| crystal | symmetry | system | functional | remark | result |
|---|---|---|---|---|---|
| monoclinic P21/c Hf0.25Zr0.75O2 with uncompensated V_O on 6.25% of the O sites | - | unstressed, disorder represented by a single Zr24Hf8O60 quasirandom cell | r²SCAN | not checked against measurements | orientationally averaged static dielectric constant, clamped cell 20.2; average high-frequency dielectric constant ε_∞ 5.92; smallest principal value of ε_r^S (static) 16.4; second-largest principal static permittivity at constant strain 21.1; largest principal static dielectric constant at fixed strain 23.1 |
| amorphous SiO2 with 4.1 OH per 100 Å² of surface | - | reaction Mo(CO)6 → Mo(CO)5* + CO at a full inhibitor layer of butylphosphonic acid (bound by BuPO3H2 + OH* → PC4H10O3* + H2O; 3.4 per nm²), less one molecule per cell,, 1.45 nm² supercell, gas pressure 10 Pa | transition-state theory on optB88-vdW//r2SCAN+rVV10 | not checked against measurements; from a constrained structure, not a true saddle; one patch of a glass that a learned potential made; the slab has a lower form; with estimated vibrations | log k (base 10, k in s⁻¹) for the surface reaction from the adsorbed state at 250 °C -10.8 |
| a-GaZnO (Ga:Zn = 5:1) | - | O atom (bonded to 3 Ga; 3.15 Å from the defect) at an O vacancy (charge 0; the missing O was bonded to 3 Ga; nearest metals Ga at 1.4 Å, Ga at 1.5 Å, Ga at 2.1 Å, Ga at 3.2 Å and Ga at 3.3 Å) | HSE06 on r2SCAN geometries | such values missed their lab check; a learned potential made the glass | electric quadrupole coupling constant C_Q of the O-17 nucleus 4.83 MHz |
| pristine W(110) compared with an amorphous Si3N4 surface carrying 4.3 NH2 and 4.3 NH groups per nm² | - | initial uptake of tetraisopropoxohafnium after the inhibitor (dimethylamino)trimethylsilane (100 Pa; a full layer wherever it stays), precursor pressure at the surface 10 Pa | transition-state theory on rev-vdW-DF2//r2SCAN+rVV10 (no better than guessing on published processes) | this method missed its lab check on sticking probabilities; first steps on ideal surfaces, not a film's selectivity; one patch of a glass that a learned potential made; the slab has a lower form; this approach missed its lab check on selectivity; uptake on W(110) may be too high | base-10 logarithm of the uptake rate on W(110) relative to Si3N4 at 150 °C -16.4; base-10 logarithm of the uptake rate on W(110) relative to Si3N4 at 250 °C -13.8; base-10 logarithm of the uptake rate on W(110) relative to Si3N4 at 350 °C -11.6 |
| Ti-doped polar orthorhombic Hf0.5Zr0.5O2 (Pca2₁) with Ti on 6.25% of cation sites | - | (111) film with ε_xx = ε_yy = -2% in the film plane, one Hf15Zr15Ti2O64 SQS supercell, homogeneous reversal via space group Pbcm, O atoms traversing the cation planes | HSE06 on r2SCAN+rVV10 geometries | - | calculated energy band gap (at the transition state) 4.8 eV |
| gas-phase dissociative electron attachment e⁻ + SiCl2(NMe2)2 → SiCl(NMe2)2⁻ + Cl | - | - | ωB97M-V//ωB97X-D3(BJ) | not checked against measurements | reaction threshold energy from thermochemistry at 0 K 3.28 eV |
| amorphous InGaZnO_x (In/Ga/Zn molar ratio 2/2/1) | - | H atom (of a hydroxyl; nearest O at 0.971 and 2.05 Å; its O has Ga at 1.91 Å (which has 5 O), Zn at 2.08 Å (5 O)) at interstitial H (charge +1; as a hydroxyl; nearest metals Ga at 2.4 Å, Zn at 2.5 Å, Ga at 2.5 Å, Ga at 2.8 Å and In at 2.9 Å) | HSE06 on r2SCAN geometries | such values missed their lab check, which had only other elements; a learned potential made the glass; includes a lasting rearrangement of the glass | ²H QCC (C_Q) 0.271 MHz; quadrupolar asymmetry 0.03 |
| Al(CH3)F2/W(110) | - | - | rev-vdW-DF2 | this method missed its lab check on binding energies; some starts fell apart, so it may be short-lived | free energy of adsorption with harmonic vibrational contributions at 200 °C and 10 Pa -0.53 eV; free energy of adsorption with harmonic vibrational contributions at 300 °C and 10 Pa -0.27 eV; free energy of adsorption with harmonic vibrational contributions at 400 °C and 10 Pa -0.01 eV |
| tetragonal (P4mm) BaTiO3(001) sandwiched between MoO2-terminated SrMoO3(001) electrodes under short-circuit conditions | - | monodomain ferroelectric of 17 cation planes with BaO terminations, cubic-perovskite-type SrMoO3 epitaxially strained to it, atomically sharp interfaces | r2SCAN+rVV10 | not checked against measurements; carriers spilled into the film in r2SCAN+rVV10, so barriers and fields reflect a pinned band edge, not the interface | out-of-plane polarization at the film center normalized to the bulk value 72 % |
| Si (elemental silicon) | - | C on a lattice site adjacent to interstitial Cu (C_Si–Cu_i), net spin moment: 1 μB for charge 0, 0 μB for charge -1, metastable defect configuration for charge 0 | HISS | one charge is never the lowest (negative U); the pair isn't bound at some charges | ΔQ (0/-1) 8.37 amu^½ Å; maximum atomic displacement between charge states 0 and -1 0.92 angstrom |
| elementary step SiH2Br* → SiHBr* + H* on the Si-terminated (210) surface of TiSi (cell with b < c < a) | - | - | optB88-vdW//rev-vdW-DF2 | not checked against measurements | reaction energy at infinite separation of the adsorbed species 0.14 eV |
| GaN (gallium mononitride) | - | As dopant on a N site (AsN), charge state +1, 1 unpaired electron, free-carrier scattering neglected, defect concentration 1×10²⁰ cm⁻³, directionally averaged | r2SCAN + T-matrix and Boltzmann transport | this method missed its lab check on dopants that give free carriers; leaves out scattering by the defect's spin or reorientation; rough, as its electronic state depends on the k-points; sensitive to a small gap between the defect's levels | lattice thermal conductivity at 300 K with defect scattering from the mass difference only 170 W m-1 K-1 |
| the reaction C2* → 2 C* on Al-terminated Al3Ti(110) | - | - | harmonic transition-state theory on optB88-vdW//rev-vdW-DF2 | the same calculation in rev-vdW-DF2 missed its lab check on barriers; the saddle has no imaginary mode on a rigid slab | log10(k_1/s⁻¹), forward step, T = 200 °C -0.5; log10(k_1/s⁻¹), forward step, T = 300 °C 1.8; log10(k_1/s⁻¹), forward step, T = 400 °C 3.4; log10 of the reverse rate coefficient in s⁻¹ per surface site at 300 °C, for unit coverages of the reacting species 7.4 |
| gas-phase ion-pair formation e⁻ + AlH2(NMe3) → AlH2⁻ + NMe3⁺ + e⁻ | - | - | r2SCAN-D4//ωB97X-D3(BJ) | not checked against measurements | reaction threshold energy from thermochemistry at 0 K 7.76 eV |
| gaseous AlMe3(OH2) | - | name: aquatrimethylaluminium | B2GP-PLYP-D3(BJ)//ωB97X-D3(BJ) | not checked against measurements | vertical IP 9.10 eV; IE_ad 7.98 eV |
| hexagonal Ru (elemental ruthenium) | P63/mmc | Mo impurity on the (0001) surface, Mo terrace adatom in the fcc position, close-packed type A step with a fourfold microfacet, unreconstructed (01-19) vicinal slab, step types alternating between A and B, terraces of mean width 10.5 Å, 8.1 Å of step length per Mo atom | GGA-PBEsol | not checked against measurements; on a coarse k-mesh | site energy referenced to the most favourable on-terrace adatom site 0.48 eV |
| a-InZnO (In:Zn = 1:1) | - | Zn atom (neighbours O at 1.92, 1.94, 2.06 and 2.24 Å; nearest metal Zn at 3.12 Å; 1.92 Å from the defect) at an O vacancy (charge +2; the missing O was bonded to 1 In and 3 Zn; nearest metals Zn at 1.9 Å, In at 2.1 Å, Zn at 2.2 Å, Zn at 3.1 Å and Zn at 3.2 Å) | r²SCAN | such values missed their lab check; a learned potential made the glass | ⁶⁷Zn NQCC (C_Q) 51.0 MHz; quadrupolar asymmetry 0.47 |
| Al(CH3CH(CH2)CH3)F* → AlF* + CH3CH(CH2)CH3* on the Al/Ir-terminated IrAl(110) surface | - | - | optB88-vdW//rev-vdW-DF2 | this method puts whole depositions too far uphill | reaction energy at infinite separation of the adsorbed species 0.06 eV |
| *Mo(CH2CHCHCH2) → *Mo(CH2CHCHCH) + *H over Mo(110) | - | - | r2SCAN+rVV10//rev-vdW-DF2 | this method puts whole depositions too far uphill | reaction energy at infinite separation of the adsorbed species -0.36 eV |
| Ti-substituted ZrO2 with the tetragonal P42/nmc structure and an Ti cation fraction of 6.25% | - | unstressed, disorder represented by a single Zr30Ti2O64 quasirandom cell | LDA | not checked against measurements | shortest pseudocubic lattice parameter 5.020 angstrom; intermediate pseudocubic lattice parameter 5.027 angstrom; largest of the three pseudocubic cell lengths 5.104 angstrom |
| glassy Ga2O3 | - | H atom (neighbours Ga at 1.57 Å (which has 4 O); nearest O at 2.60 and 2.63 Å) at an O vacancy holding one H (charge -1; as H on metal; the missing O was bonded to 3 Ga; nearest metals Ga at 1.7 Å, Ga at 1.9 Å, Ga at 2.2 Å, Ga at 2.7 Å and Ga at 3.2 Å) | LAK on r2SCAN geometries | such values missed their lab check, which had only other elements; a learned potential made the glass; metals trap two of the electrons, and in HSE06 such forms are almost never as stable as charge +1 | ²H QCC (C_Q) 0.080 MHz; quadrupolar asymmetry 0.12 |
| clean (100) surface of TiN | - | W(CO)6 adsorbed, 1.16 nm² supercell, gas pressure 10 Pa | transition-state theory on optB88-vdW//r2SCAN+rVV10 | not checked against measurements | lg θ_eq for molecular adsorption at 250 °C, with no reactions considered -2.6 |
| gas-phase dissociative ionization e⁻ + MoMeCl2 → MoMeCl⁺ + Cl + 2 e⁻ | - | - | B2GP-PLYP-D3(BJ)//ωB97X-D3(BJ) | not checked against measurements | reaction threshold energy from thermochemistry at 0 K 12.12 eV |
| Mo(PF3)5 on Si-terminated tetragonal MoSi2(112) with 15.7 preadsorbed Si atoms/nm² | - | periodic surface cell of 1.65 square nanometres | rev-vdW-DF2 | the surface itself rearranges; the layer rearranges into a lower form than its reference; the search may have missed a lower arrangement of the layer; the layer is metastable | minimum bond length from adsorbed-species molybdenum to surface silicon 2.55 angstrom; maximum Mo-P bond length within the adsorbate 2.35 angstrom; maximum F-P bond length within the adsorbate 1.60 angstrom |
| carbon interstitial (C_i) in the vicinity of the SiO2–4H-SiC(11-20) interface | - | 0.9 Å into the 4H-SiC from interface 1, bonded to 1 C + 2 Si at charge +2, bonded to 1 C + 3 Si at charge -2 | TASK | one site in one model; one charge is only metastable; a lower state of another sort isn't counted; the defect moves or rebonds away from this site; not converged with the cell's size; the same calculation in HSE06 missed its lab check | 0/-2 CTL referenced to the 4H-SiC VBM 3.18 eV |
| reaction Al(CH3)Br(a) → Al(CH3)(a) + Br(a) on Al-terminated γ-TiAl(110) | - | - | harmonic transition-state theory on rev-vdW-DF2 | this method missed its lab check on barriers | log10(k_1/s⁻¹), forward step, T = 200 °C 11.6; log10(k_1/s⁻¹), forward step, T = 300 °C 11.7; log10(k_1/s⁻¹), forward step, T = 400 °C 11.8; log10 of the reverse rate coefficient in s⁻¹ per surface site at 300 °C, for unit coverages of the reacting species 11.7 |
| polar orthorhombic (Pca21) HfO2 with Ce on 6.25% of the cation sites, with the dopants filling adjacent cation planes in turn, normal to the polar phase's b axis | - | stress-free, Hf30Ce2O64 cell, uniform polarization reversal with oxygen crossing the cation planes, through Pbcm | HSE06 on r2SCAN+rVV10 geometries | not checked against measurements | transition-state energy for polarization switching, relative to the initial polar state 199.2 meV per formula unit |
| hydrogenated amorphous silicon nitride (SiN:H) with 20% H (modelled as Si44N62H26) | - | one Ar atom, at one cell's bottleneck, in a ring of 6 Si and 6 N atoms, centred 1.03 Å from the nearest atom of the undisturbed glass, closest contact Ar to H 2.16 Å, at the transition state | r2SCAN+rVV10 | the glass is a bond-switching model | highest harmonic eigenfrequency of the guest with the glass immobilised 320 cm^-1; 2nd highest harmonic frequency from the guest-only partial Hessian 260 cm^-1 |
| 4H-carborundum | - | Mg dopant on a C site (MgC), 4H polytype, quasi-cubic C site, neutral charge state, Mg relaxed off-site into an interstitial–vacancy-like pair, directionally averaged | PBEsol (partly with r2SCAN force constants) + T-matrix and Boltzmann transport | the same calculation in r2SCAN missed its lab check; rough, as it's largely extrapolated to long waves; from a small supercell, whose images affect the defect strongly | κ_lat(300 K) at a defect concentration of 1×10²¹ cm⁻³ 56.2 W m-1 K-1 |
| rhombohedral ZnInGaO4 (IGZO) | R3m | Y dopant on a Zn site (YZn), ordered structure, charge state +1, phonon-carrier scattering neglected, defect concentration 1×10²⁰ cm⁻³, directionally averaged | PBEsol (partly with r2SCAN force constants) + T-matrix and Boltzmann transport | the same calculation in r2SCAN missed its lab check on dopants that give free carriers; the defect's scattering is probably a little low; the real, disordered material conducts heat much less well | lattice thermal conductivity κ_L at 300 K including only the force-constant perturbation of the defect 20.2 W m-1 K-1 |
| gas-phase dissociative electron attachment e⁻ + Si(NH2)(NMe2) → Si(NH2) + NMe2⁻ | - | - | ωB97M-V//ωB97X-D3(BJ) | not checked against measurements | reaction threshold energy from thermochemistry at 0 K 3.31 eV |
| monoclinic hafnium(IV) oxide | - | interstitial Ta (Ta_i), defect charge of +1 | r²SCAN | such values missed their lab check, which had only other elements; the frozen core may make Hf's shifts 10 to 20% too large | Hf 4f E_B(defective) − E_B(pristine) in the initial-state picture for an atom 2.6 Å from the defect centre -0.66 eV; Hf 4f E_B(defective) − E_B(pristine) in the initial-state picture for an atom 2.7 Å from the defect centre -0.45 eV; Hf 4f E_B(defective) − E_B(pristine) in the initial-state picture for an atom 2.8 Å from the defect centre 0.03 eV; Hf 4f binding energy shift from the defect-free crystal in the initial-state approximation, for one atom 2.9 Å from the defect centre (lower value of 2 site types at this distance) -0.10 eV; initial-state Hf 4f core-level shift (CLS, binding-energy scale) from pristine bulk for one atom in the shell 2.9 Å from the defect center, higher in value of the shell's 2 site classes 0.00 eV; Hf 4f binding energy shift from the defect-free crystal in the initial-state approximation, for one atom 3.3 Å from the defect centre (lower value of 2 site types at this distance) 0.20 eV |